Computed values

crystal & space group & case & method & remark & result \\
\hline
Al1 B1 Ga1 P3 & Cm & neutral interstitial lithium, calculated in a cell of 36 atoms & HSE06 & - & calculated max. energy gap near EF 1.548 eV; calculated electronic gap between occupied and empty levels 0.000 eV \\
titanium cobalt boride Ti₃Co₅B₂ & P4/mbm & neutral antisite cobalt on the boron sublattice, calculated in a cell of 40 atoms & PBEsol & - & electronic DOS in a window of about ±0.4 eV centered on the Fermi energy 0.607 states/eV per atom \\
intermetallic Mg₂Ir₃Zn₃ (010) & Amm2 & t_film = 11.8 Å & LDA & - & workfunction 4.56 eV \\
Br2 Cl4 Rb2 Zr1 (101) & I4/m & t_film = 6.0 Å & r2SCAN & - & surface energy per unit area 0.07 J m-2 \\
intermetallic Ag₃Cu₄ (100) & I4/mmm & t_film = 4.2 Å & r2SCAN & - & electronic DOS in a window of about ±0.2 eV centered on the Fermi energy 0.261 states/eV per atom \\
barium magnesium gold silicide Ba₂MgAu₄Si₃ & P4̄m2 & neutral interstitial nitrogen, calculated in a cell of 40 atoms & HLE17 & - & electronic DOS in a window of about ±0.4 eV centered on the Fermi energy 0.378 states/eV per atom \\
AgSnInSe3 & Cmcm & (110) surface, 11.3 Å film & HISS & - & calculated band gap 1.24 eV \\
ytterbium ruthenium silicide YbRu₂Si₂ & I4/mmm & (100) face, t_film = 4.1 Å & PBEsol & - & surface energy per unit area 2.26 J m-2 \\
Au1 Cl2 Cs4 H1 & P2/m & tellurium-on-chlorine substitution (site 1 of 2), 1 in every 8 substituted & SevenNet-l3i5+D3(BJ) (machine-learned potential) & - & substitution energy E_sub 2.73 eV \\
titanium silicide Ti₁₃Si₃ & Pmm2 & germanium-on-silicon substitution (site 3 of 3), 1 in every 6 substituted & PBEsol & - & electronic DOS in a window of about ±0.4 eV centered on the Fermi energy 1.063 states/eV per atom \\
Pd1 S1 Se1 & P3m1 & two-dimensional crystal, 5 ML & rev-vdW-DF2 & doubtful & workfunction 5.18 eV \\
barium silver copper sulfide BaAgCuS₂ & Cmme & - & MACE-MPA-0 (machine-learned potential) & - & formation energy from the elements -0.89 eV atom⁻¹ \\
Al2 C6 Mo2 Nb3 Ta1 & Pm & - & r2SCAN & - & mean Nb–neighbor distance (3 nearest neighbors) 2.177 Å; mean Ta–neighbor distance (3 nearest neighbors) 2.218 Å \\
zirconium cobalt germanide Zr₃CoGe₂ & Pnma & - & PBEsol & - & V/N 17.8 Å³ per atom \\
MnCo4Te6 & R-3 & - & PBEsol & not the ground state & electronic DOS in a window of about ±0.4 eV centered on the Fermi energy 0.823 states/eV per atom; spin polarisation near the Fermi level -10.09 %; G_Hill 46.25 GPa; modulus of elasticity (Hill average) 120.5 GPa; elastic modulus C11 167.4 GPa; elastic modulus C12 71.76 GPa \\
Ga1 In3 Se3 Te1 & Pm & two-dimensional crystal, 2 ML & r2SCAN+D3(BJ) & doubtful & IP 5.39 eV \\
scandium indium nitride ScIn₂N₃ & Immm & (010) face, t_film = 11.6 Å & SCAN+rVV10 & doubtful: it includes the strain energy of another functional's geometry & surface energy per unit area 1.18 J m-2 \\
hafnium zirconium carbide Hf₃ZrC₂ & R3̄m & vanadium-on-hafnium substitution, 1 in every 12 substituted & PBEsol & - & electronic DOS in a window of about ±0.4 eV centered on the Fermi energy 0.546 states/eV per atom \\
YbTl3 & - & (111) film, about 8 Å thick, with Pb for the outermost Tl & HSEsol & doubtful & workfunction 3.85 eV \\
intermetallic Y₂Pd₃AgAl₄ & P4̄m2 & neutral vacant aluminum site (site 2 of 3), calculated in a cell of 30 atoms & LAK & - & electronic DOS in a window of about ±0.4 eV centered on the Fermi energy 0.552 states/eV per atom \\
gallium aluminum arsenide GaAl₂As₃ & Pm & neutral antisite aluminum on the arsenic sublattice (site 6 of 6), calculated in a cell of 24 atoms & PBEsol & - & calculated electronic gap between occupied and empty levels 0.000 eV \\
calcium palladium zinc silicide Ca₂PdZn₄Si₃ & P4̄m2 & nickel-on-zinc substitution (site 3 of 3), 1 in every 12 substituted & r2SCAN & - & substitution energy E_sub 0.04 eV \\
aluminum niobium oxide AlNbO₄ & C2/c & (010) face, t_film = 5.0 Å & r2SCAN+rVV10 & - & CBM depth below vacuum 3.40 eV \\
Hg3 S2 Se1 & P3m1 & - & PET-OMat-S+D3(BJ) (machine-learned potential) & - & G_Hill 15.29 GPa; modulus of elasticity (Hill average) 41.78 GPa; elastic modulus C11 77.96 GPa; elastic modulus C12 40.18 GPa; elastic modulus C13 36.30 GPa; elastic modulus C33 85.26 GPa \\